{"compound": "perfect crystal of hcp Ru", "system": "pulled normal to (20-21) at 0 K with the lateral lattice held and no shear, in its smallest cell, which allows no slip, tension positive", "method": "RPBE", "normal stress at 18% elongation [GPa]": 43.2, "normal stress at 19.5% elongation [GPa]": 43.3, "normal stress at 20.25% elongation [GPa]": 43.2, "normal stress at 21% elongation [GPa]": 43.0, "normal stress at 24% elongation [GPa]": 41.6, "normal stress at 27% elongation [GPa]": 39.3}
{"compound": "substitutional phosphorus impurity at the Σ5 (210)[001] symmetric tilt grain boundary in face-centered cubic copper", "system": "one P atom per 0.14 nm² of boundary, pulled along its normal at 0 K with the lateral lattice held, 30-site bicrystal 3.6 Å across at its narrowest with boundaries 12 Å apart, strain counted from the clean bicrystal's length, tension positive", "method": "r²SCAN", "remark": "not fully relaxed", "normal stress at 21% elongation [GPa]": 9.6}